Calculated properties

crystal & symmetry & system & theory & remark & E$_f$ [eV] \\
\hline
Fe-Co-Ga compound Fe$_2$Co$_3$Ga & P4/mmm, tetragonal & neutral Co vacancy (next to 6 Co and 8 Fe), 24-atom cell, from the pure elements & PBEsol & - & 1.76 \\
magnesium zinc oxide Mg$_2$ZnO$_3$ & P$\bar{3}$m1, trigonal & neutral Mg vacancy (site 1 of 2), 48-atom cell, from the pure elements & LDA & - & 8.03 \\
ordered InSe$_{0.75}$S$_{0.25}$ & P3m1, trigonal & neutral native Se interstitial, 32-atom cell, from the pure elements & MACE-MPA-0+D3(BJ) (machine-learned potential) & - & 1.56 \\
W & - & neutral native W interstitial, 32-atom cell, from the pure elements & PET-OMAD-S (machine-learned potential) & - & 12.40 \\
ZrTa4C5 & R-3m & neutral Zr vacancy, 40-atom cell, from the pure elements & SevenNet-0 (machine-learned potential) & - & 4.66 \\
PbSbO$_2$Br & I4mm, tetragonal & neutral Br vacancy, 25-atom cell, from the pure elements & LDA & doubtful: it includes the strain energy of another functional's geometry & 3.06 \\
SrCaF4 & P4/mmm & neutral Ca vacancy, 48-atom cell, from the pure elements & PBEsol & - & 13.80 \\
yttrium niobium oxide YNbO$_4$ & P2$_1$, monoclinic & neutral Nb vacancy, 24-atom cell, from the pure elements & MACE-MPA-0+D3(BJ) (machine-learned potential) & - & 12.91 \\